Calculated properties

Calculations on the (1 0 0) surface plane of orthorhombic MgSiN2 (thickness t = 8.0 Å) with GGA-PBE yield an electron affinity of 2.65 eV.

With HSE06@PBE, we obtain for the (100) surface of ZrO2 (P42/nmc) (9.0 Å film) an electron affinity of 1.44 eV. Experiment gives ZrO2 (phase not stated) an electron affinity of 2.07 eV.

Calculations on the (0 1 0) surface plane of Si2CGe (Cm) (thickness t = 8.6 Å) with GGA-PBE yield an electron affinity of 4.78 eV.

Calculations on the (100) surface of HfO2 (P42/nmc) (14.1 Å film) with r²SCAN yield an electron affinity of 1.64 eV. Experimentally, HfO2 (phase not stated) has an electron affinity of 2.7 eV.

Calculations on the (110) surface of ZrSSe (Imma) (8.0 Å film) with HSE06@PBE yield an electron affinity of 4.62 eV.

Calculations on the (11-20) surface of SiGe (P3m1) (7.9 Å film, hydrogen-capped) with LDA yield an electron affinity of 3.47 eV.

Calculations on the (11-20) surface of Mg2PBr (R3m) (16.9 Å film) with SCAN yield an electron affinity of 4.04 eV.

With r2SCAN+D4, we obtain for the (1 0 0) surface plane of MgO (P42/mnm) (thickness t = 13.9 Å) an electron affinity of 2.23 eV. Experimentally, MgO (rocksalt, Fm-3m) has an electron affinity of 0.85 eV (300 K).